First-principles data

Crystal & Space group & System & Functional & Remark & Result \\
\hline
SrPtCuAl5 & Imm2 & - & PBEsol & - & formation enthalpy -0.55 eV atom⁻¹ \\
Sr3Pt4Ge2 & C2/m & (001) surface, 8.5 Å film & r2SCAN & - & DOS within ~0.2 eV of E$_F$ 0.494 states/eV per atom \\
Rh$_{15}$IrPt$_{20}$ & Cm & - & r2SCAN & - & DOS within ~0.4 eV of E$_F$ 1.507 states/eV per atom \\
Ti$_4$AuAg & P4/mmm & - & r2SCAN & - & cell parameter a 2.982 Å; lattice constant c 11.50 Å; density 8.058 g cm⁻³; avg. NN distance r$_{NN}$ 2.828 Å; mean Ti–neighbor distance (12 nearest neighbors) 2.887 Å \\
Co$_2$Pd$_6$Ni (001) & Fmmm & 11.4-Å-thick slab & HSE06 & doubtful: the cells may be in different spin or electronic states, so their differences needn't come from the stated change & net magnetic moment μ 0.83 μB per atom \\
Pb$_4$SnSe$_2$Te$_3$ & Imm2 & - & PET-OMat-S (machine-learned potential) & - & atomic volume 32.8 Å^3/atom \\
K2NiF4-type C2S & - & iridium replacing calcium (Ir$_{\mathrm{Ca}}$), 1-in-10 replacement & LDA & - & M$_{tot}$ per cell 1 μB; max. atomic spin moment m$_s$ 0.762 μB \\
Ca$_2$ZnNAs & P4/mmm & phosphorus replacing arsenic (P$_{\mathrm{As}}$), 12.5% P substitution & PBEsol & - & DOS within ~0.4 eV of E$_F$ 0.108 states/eV per atom \\
Zr$_3$C & R$\bar{3}$m & - & GAM & doubtful: it includes the strain energy of another functional's geometry & formation enthalpy -0.13 eV atom⁻¹ \\
NbPtCu & - & (11-20) film, film thickness ~9 Å & r2SCAN & - & workfunction 4.70 eV \\
KAuCl2 & C2/m & (100) surface, 8.1 Å film & HSE06 & - & ionisation energy 7.34 eV \\
Mg2InBi & P4/mmm & Sn substituting for Bi, 1 in 8 & r2SCAN & - & substitution energy 0.02 eV \\
Mg$_6$InAl & P4/mmm & - & LDA & - & DOS within ~0.4 eV of E$_F$ 0.416 states/eV per atom \\
SrMgCu$_2$Ga$_2$ & C2/m & indium replacing magnesium (In$_{\mathrm{Mg}}$), 1-in-4 replacement & r²SCAN+SOC & - & DOS within ~0.4 eV of E$_F$ 0.358 states/eV per atom \\
TaMo$_3$S$_4$Se$_4$ & - & nitrogen replacing sulfur (N$_{\mathrm{S}}$) (site 2 of 4) in a sheet, 1-in-12 replacement & HSE06 & - & substitution energy 1.70 eV \\
Zr$_4$AuGa & P4/mcc & - & PBEsol & - & atomic volume 20.1 Å^3/atom \\